Simulation summary

We ran hybrid DFT (HSE06) on Ti4VGa3 (space group No. 139) and found that its calculated electronic band gap is 0.00 eV.
We ran HSE06+D3(BJ) on TaSn3S8 (space group No. 164) (-0.5% biaxial strain in the (0001) plane) and found that its calculated electronic band gap is 0.00 eV.
In the lab, InP (phase not stated) shows a band gap of 1.42 eV (at low temperature). When rocksalt InP (space group No. 225) is calculated with hybrid DFT (HSE06), the calculated electronic band gap is 0.00 eV.
When Sr2CuF6 (space group No. 64) (+1% uniaxial strain along [100]) is calculated with PBEsol+U, the calculated electronic band gap is 3.02 eV.
When Sc2FeVO6 (space group R3) (-2.4% biaxial strain in the (0001) plane) is calculated with vdW-DF-C09, the calculated electronic band gap is 0.00 eV.
We ran hybrid DFT (HSE06) on Ga4B3P7 (space group No. 146) and found that its calculated electronic band gap is 1.98 eV.
We ran mBEEF on Cr2ZnC (space group No. 166) and found that its calculated electronic band gap is 0.00 eV.
We ran r2SCAN+SOC on Zr4Ta2SiC4 (space group No. 12) (at 2 GPa) and found that its calculated electronic band gap is 0.00 eV.
We ran hybrid DFT (HSE06) on cubic K2GeF6 and found that its calculated electronic band gap is 8.77 eV.
We ran evGW@r2SCAN on LaInWO6 (space group No. 149) and found that its calculated electronic band gap is 4.96 eV.
We ran DD-RSH-CAM on Mg2YAsO6 (space group R3) (R3 order with 23% unlike pairs) and found that its calculated electronic band gap is 7.29 eV.
In the lab, unstrained Li3N (P6/mmm) shows a band gap of 2.2 eV (300 K). We ran hybrid DFT (HSE06) on Li3N (space group P6/mmm) (+1% biaxial strain in the (0001) plane) and found that its calculated electronic band gap is 1.97 eV.
When ordered K0.5Na0.5SrCl3 (space group No. 146) (+2.25% uniaxial strain along [11-20], other dimensions held) is calculated with hybrid DFT (HSE06), the calculated electronic band gap is 6.57 eV.
When K2NiH4 (space group No. 139) is calculated with hybrid DFT (HSE06), the calculated electronic band gap is 3.13 eV.
When YScSn6 (space group P4/mmm) is calculated with N12, the calculated electronic band gap is 0.00 eV.
We ran DFT (PBEsol) on HfPSe (space group Immm) and found that its calculated electronic band gap is 0.00 eV.
When ordered MgBe2Se1.5Te1.5 (space group No. 156) is calculated with evGW@r2SCAN, the calculated electronic band gap is 2.68 eV.
When In3GaS4Te2 (space group Cm) (at 1.5 GPa) is calculated with DFT (r2SCAN), the calculated electronic band gap is 0.00 eV.
We ran r2SCAN+rVV10 on MoTaS2Se2 (space group No. 187) (+1.6% biaxial strain in the (0001) plane, other dimensions held) and found that its calculated electronic band gap is 0.00 eV.
When C5H10F6N2O4Se2 (space group P21/c) is calculated with DD-RSH-CAM, the calculated electronic band gap is 8.58 eV.
When Cd2Hg2Se3Te (space group P3m1) is calculated with DFT (LDA), the calculated electronic band gap is 0.00 eV.
When NbNO2F6 (space group C2/m) (at 1 GPa) is calculated with DD-RSH-CAM, the calculated electronic band gap is 10.05 eV.
Measurements on PdSi (B31, Pnma) at ambient pressure find a band gap of 0 eV (a metal, no gap). We ran hybrid DFT (HSE06) on PdSi (space group P63/mmc) (at 3 GPa) and found that its calculated electronic band gap is 0.00 eV.
We ran BEEF-vdW on Li8Cu (space group I4/mmm) (+1% biaxial strain in the (100) plane) and found that its calculated electronic band gap is 0.00 eV.